{"formula": "PrCOB", "sg": "No. 8", "xc": "DFT-r2SCAN", "E_f [eV/atom]": -3.20}
{"formula": "Mg2Ag2Zn3", "sg": "No. 12", "xc": "DFT-r2SCAN", "elastic constant C44 [GPa]": 38.4, "elastic constant C55 [GPa]": 23.5, "elastic constant C66 [GPa]": 18.1, "elastic constant C15 [GPa]": -2.0, "elastic constant C25 [GPa]": 7.1, "elastic constant C35 [GPa]": 15.2}
{"formula": "Ba3LaSn2O9", "sg": "No. 164", "xc": "DFT-r2SCAN", "calculated band gap in the semiconducting spin channel [eV]": 3.65}
{"formula": "CoICl", "sg": "No. 33", "xc": "r2SCAN+U+rVV10", "effective electron mass in the c direction [m_0]": 2.4, "electron mass parallel to the b-axis [m_0]": 9.9, "electron effective mass me* along the a direction [m_0]": 30}